yttrium gallium phosphide Y₂GaP (Cmcm) by Boltzmann equation in r2SCAN → fractional contribution of intermode tunnelling to κ_ph at T = 300 K from the phonon Boltzmann equation in r2SCAN 1.31 %, mean relative phonon linewidth at 300 K (r2SCAN) 0.7 %